Q: What does r²SCAN+rVV10 give for Hf2 Se8 Sn1 Zr1 (P3m1)?
A: The reciprocal of the direction-averaged inverse hole effective mass is 0.299 m_e.

Task: estimate the r²SCAN+D3(BJ)-ATM result for CuAl (P6/mmm).
Answer: formation energy per atom -0.15 eV per atom
Experiment gives CuAl (C2/m) a formation enthalpy of -9.8 kcal/mol (298 K).